Calculated properties

TiMo2Al2 (P4/mbm), (100) surface, 6.7 Å film by GGA-PBEsol -> surface energy 2.78 J m⁻²